First-principles data

| Crystal | Symmetry | Case | Method | Remark | Result |
|---|---|---|---|---|---|
| RaBiO2I | Cmcm | Se substituting for I (SeI), 1 of 8 replaced | r2SCAN+D4 | - | substitution energy 2.4 eV |
| Sn2As2Se5 | P-3m1 | Br substituting for Se (BrSe) (next to 3 As), 1 of 20 replaced | rVV10 | - | calculated largest gap near EF 0.273 eV; calculated occupied-unoccupied gap 0.000 eV |
| tantalum disilicide | P3_212 | W substituting for Si (WSi), 1 of 18 replaced | rev-vdW-DF2 | doubtful: it includes the strain energy of another functional's geometry | substitution energy 2.3 eV |
| Ti2Cu3 | I4/mmm | - | r2SCAN | - | N(E) within ~0.4 eV of EF 0.633 states/eV per atom; spin polarisation near the Fermi level 0.99 %; maximum site-projected spin moment 0.513 μB |